| Crystal | Symmetry | System | Theory | Remark | Result |
|---|---|---|---|---|---|
| orthorhombic Co3Fe3Mn | #42 | Cr_Mn, 14.3% Cr substitution | DFT (PBEsol) | doubtful | density of states within about 0.4 eV of the Fermi level 1.152 states/eV per atom; spin polarisation near the Fermi level -25.82 %; net spin moment of the cell 94.84 μB; largest spin moment on one atom 2.562 μB |
| YAlSn2 | P4/mmm | - | r2SCAN+D3(BJ)-ATM | - | density of states within about 0.4 eV of the Fermi level 0.431 states/eV per atom |
| trigonal W3Ta3C2N4 | #156 | vanadium incorporated on the W sublattice (site 2 of 3), 8.33% V substitution | r2SCAN+D3(BJ)+SOC | - | density of states within about 0.4 eV of the Fermi level 0.137 states/eV per atom |
| orthorhombic Al6Ni3Co2Rh | #38 | - | r2SCAN+rVV10 | - | density of states within about 0.4 eV of the Fermi level 0.474 states/eV per atom |
| orthorhombic Au3Mn | #69 | Mn_Au^{0} (site 3 of 3), 32-site supercell | DFT (PBEsol) | - | density of states within about 0.4 eV of the Fermi level 0.467 states/eV per atom; spin polarisation near the Fermi level -8.13 %; net spin moment of the cell 3.977 μB; largest spin moment on one atom 4.174 μB |
| cubic SnNiPtSc | #216 | Ni_Sn^{0}, 32-site supercell | r2SCAN+rVV10 | - | density of states within about 0.4 eV of the Fermi level 0.587 states/eV per atom |
| 1T-TiTe2 | P-3m1 | Ge substituting for Ti, 1 in 9 | r2SCAN+D3(BJ) | - | density of states within about 0.4 eV of the Fermi level 0.424 states/eV per atom |
| tetragonal Zn3AgLa4 | #123 | Pd_Ag, site fraction 1/4 | WC | - | density of states within about 0.4 eV of the Fermi level 0.955 states/eV per atom |